DFT results

| crystal | system | functional | remark | average bond length for the stretching mode [angstrom] | Cartesian force constant of the bonded pair projected onto the bond axis [eV/Å²] | relative weight of the specified vibration in the band [%] |
|---|---|---|---|---|---|---|
| hydroxylated α-cristobalite SiO2(101) (single silanols, 4.9 OH/nm²) | band of the Si-O stretch of OH bonded to Si (mixed with the bend of OH bonded to Si; the lower in wavenumber of 2 such; one mode per cell) at the reacting site after the step O-MoCl4* + BEt3 → O-MoEtCl3* + BEt2Cl (earlier: MoCl5 binds at O-H and loses Cl as HCl), 1.6 nm² cell | r2SCAN+rVV10 | the product may have lower forms | 1.627 | 26.7 | 38 |